RhMnLa2O6 (space group P21/c); DFT-PBE; calculated density 7.09 g cm⁻³; E_compound − E_competing phases 30 meV/atom; atomisation energy per atom 6.04 eV per atom; density of states at the Fermi level 0.24 per eV per atom
Au3Zr (space group Pmmn); DFT-r2SCAN; calculated density 15.51 g cm⁻³; E_compound − E_competing phases -19 meV/atom; atomisation energy per atom 4.54 eV per atom; density of states at the Fermi level 0.49 per eV per atom
Be2MgSe3 (space group Cc); DFT-r2SCAN; calculated density 3.88 g cm⁻³; E_compound − E_competing phases 53 meV/atom; atomisation energy per atom 3.88 eV per atom
BiCdO2I (space group I4mm); r2SCAN+D4; calculated density 7.77 g cm⁻³
BaTaO2F3 (space group P4/nmm); DFT-r2SCAN; calculated density 6.85 g cm⁻³; E_compound − E_competing phases 31 meV/atom; atomisation energy per atom 6.25 eV per atom
BaSr2Zn3Si3 (space group P-6m2); DFT-r2SCAN; calculated density 4.40 g cm⁻³; E_compound − E_competing phases 19 meV/atom; atomisation energy per atom 3.15 eV per atom; density of states at the Fermi level 0.38 per eV per atom
WRb2I2Br4 (space group I4/mmm); r2SCAN+U+rVV10; calculated density 4.88 g cm⁻³; E_compound − E_competing phases 2 meV/atom
Fe4Cs5S9 (space group C2/m); DFT-r2SCAN; calculated density 3.48 g cm⁻³; E_compound − E_competing phases 66 meV/atom; atomisation energy per atom 3.74 eV per atom
AgSbO3 (space group Fd-3m); DFT-r2SCAN; calculated density 6.78 g cm⁻³; E_compound − E_competing phases -54 meV/atom; atomisation energy per atom 3.94 eV per atom
wurtzite MnO (space group P63mc); PBE+U; calculated density 4.22 g cm⁻³ [experiment: MnO (manganosite, Fm-3m): density 5.4 g/cm³]
CsCH3 (space group P63mc); DFT-r2SCAN; calculated density 2.88 g cm⁻³; E_compound − E_competing phases 65 meV/atom; atomisation energy per atom 3.24 eV per atom
AlTlAs2O6 (space group P21); r2SCAN+rVV10; calculated density 4.30 g cm⁻³; E_compound − E_competing phases 90 meV/atom; atomisation energy per atom 4.66 eV per atom
YCs2IO6 (space group Fm-3m); r2SCAN+rVV10; calculated density 6.31 g cm⁻³; atomisation energy per atom 4.25 eV per atom
double perovskite MoCaSr2O6; DFT-r2SCAN; calculated density 4.90 g cm⁻³; E_compound − E_competing phases -21 meV/atom; atomisation energy per atom 5.77 eV per atom
Al2Au2U (space group P-3m1); DFT-r2SCAN; calculated density 10.36 g cm⁻³; E_compound − E_competing phases 172 meV/atom; atomisation energy per atom 4.26 eV per atom; density of states at the Fermi level 0.67 per eV per atom
Be2Zr (space group Fd-3m); DFT-r2SCAN; calculated density 4.54 g cm⁻³; atomisation energy per atom 4.54 eV per atom; density of states at the Fermi level 0.33 per eV per atom [experiment: Be2Zr (P6/mmm): density 4.429 g/cm³ (X-ray density)]